The (112̄0) facet of ordered Ge₀.₅Si₂.₅C in No. 160 (thickness t = 8.2 Å) was studied in PBEsol, where its average nearest-neighbor distance equals 2.071 Å, its slab thickness between the outermost nuclei equals 8.358 Å and its minimum atomic pair distance r_min equals 1.810 Å.
The (100) surface of InBiGaAlSb4 in I-4 (15.9 Å film) was studied in PBEsol, where its average nearest-neighbor distance equals 2.720 Å, its slab thickness between the outermost nuclei equals 15.60 Å and its minimum atomic pair distance r_min equals 2.644 Å.
Within PBEsol, the (100) facet of ordered SrCaSi₀.₅Ge₀.₅ in No. 31 (thickness t = 7.4 Å) is found to have an average nearest-neighbor distance of 2.953 Å, a slab thickness between the outermost nuclei of 5.922 Å and a minimum atomic pair distance r_min of 2.847 Å.
Within PBEsol, the (112̄0) facet of CuZn in No. 166 (thickness t = 7.9 Å) is found to have an average nearest-neighbor distance of 2.488 Å, a slab thickness between the outermost nuclei of 6.531 Å and a minimum atomic pair distance r_min of 2.425 Å.
Within PBEsol, the (112̄0) facet of ordered Ga₀.₄Al₀.₆As₀.₈Sb₀.₂ in No. 160 (thickness t = 4.1 Å) is found to have an average nearest-neighbor distance of 2.424 Å, a slab thickness between the outermost nuclei of 2.984 Å and a minimum atomic pair distance r_min of 2.398 Å.
Within PBE, the (010) surface of Ni2GeSi in Pmn21 (5.3 Å film) is found to have an average nearest-neighbor distance of 2.354 Å, a slab thickness between the outermost nuclei of 4.557 Å and a minimum atomic pair distance r_min of 2.294 Å.
The (100) facet of VCoAg in No. 44 (thickness t = 4.5 Å) was studied in PBE (remark: doubtful), where its average nearest-neighbor distance equals 2.388 Å, its slab thickness between the outermost nuclei equals 3.738 Å and its minimum atomic pair distance r_min equals 2.162 Å.
Within PBE, the (110) facet of Fe₂CoNi in No. 123 (thickness t = 8.2 Å) is found to have an average nearest-neighbor distance of 2.410 Å, a slab thickness between the outermost nuclei of 6.350 Å and a minimum atomic pair distance r_min of 2.382 Å.
The (001) facet of RbBiO₂ in No. 15 (thickness t = 5.0 Å) was studied in PBE, where its average nearest-neighbor distance equals 2.243 Å, its slab thickness between the outermost nuclei equals 2.862 Å and its minimum atomic pair distance r_min equals 2.008 Å.
A film with its surfaces parallel to the (100) planes of MgZn₂Te₃ (t_film ≈ 11 Å, surface ∥ parent {110}_cubic, outermost Te → Se) was studied in PBEsol, where its average nearest-neighbor distance equals 2.532 Å, its z_max − z_min of the atomic positions equals 8.677 Å and its nearest-neighbour separation between a substitutional atom and the host film equals 2.422 Å.
The (001) facet of TiMoAl₄ in No. 12 (thickness t = 12.1 Å) was studied in PBEsol, where its average nearest-neighbor distance equals 2.642 Å, its slab thickness between the outermost nuclei equals 10.32 Å and its minimum atomic pair distance r_min equals 2.585 Å.
Within PBEsol, the (110) facet of TiTaC in No. 74 (thickness t = 4.3 Å) is found to have an average nearest-neighbor distance of 2.103 Å, a slab thickness between the outermost nuclei of 2.486 Å and a minimum atomic pair distance r_min of 2.101 Å.